First-principles data

crystal  method  remark  reaction energy at infinite separation of the adsorbed species [eV]
the reaction SiBr* → Br* + Si* on Mo(110)  rev-vdW-DF2  not checked against measurements  -1.03
NHNH_ad → 2 NH_ad on Ru(0001)  r²SCAN+rVV10//rev-vdW-DF2  not checked against measurements  -2.42